Calculated properties

r2SCAN run on NbZr3C2N2 [R-3m, No. 166] finished: electrons per atom (filled shells, Zr 4d) = 2.5, band centre from the Fermi level (filled shells, Zr 4d) = -4.26 eV, electrons per atom (filled shells, Nb 4d) = 3.8, band centre from the Fermi level (filled shells, Nb 4d) = -4.20 eV, electrons per atom (filled shells, C 2p) = 3.3, band centre from the Fermi level (filled shells, C 2p) = -3.92 eV
r2SCAN run on Au3V2 [P4/nmm, No. 129] finished: permittivity at 633 nm (ε1) = 8.3, permittivity at 633 nm (ε2) = 20
r2SCAN run on Ru7TiO16 [Immm, No. 71], 99Ru Mössbauer resonance finished: mean isomer shift against Ru metal = -0.24 mm/s
r2SCAN run on BeRaSiO4 [Cm, No. 8] finished: electron density of states mass = 0.44 m_e, effective density of conduction states at 300 K = 7.2e+18 per cm³, distance to the next conduction band = 3.18 eV, hole mass = 2.0 m_e, hole density of states mass = 5.6 m_e, effective density of valence states at 300 K = 3.4e+20 per cm³
r2SCAN+rVV10 run on C5H5CoN5O3 [P-1, No. 2] finished: elastic constant (C11) = 117 GPa, elastic constant (C12) = 26.6 GPa, elastic constant (C13) = 16.8 GPa, elastic constant (C22) = 63.8 GPa, elastic constant (C23) = 17.8 GPa, elastic constant (C33) = 36.5 GPa
r2SCAN run on TlTh [Pbcm, No. 57] finished: mean Bader basin volume (Th) = 27.9 Å³, mean Bader basin volume (Tl) = 31.8 Å³
r2SCAN run on ZrY4P5 [I4/mmm, No. 139] finished: theoretical band gap = 0.0 eV
r2SCAN+U run on AgCoPdO4 [Imma] finished: elastic constant (C11) = 220 GPa, elastic constant (C12) = 127 GPa, elastic constant (C13) = 133 GPa, elastic constant (C22) = 301 GPa, elastic constant (C23) = 174 GPa, elastic constant (C33) = 227 GPa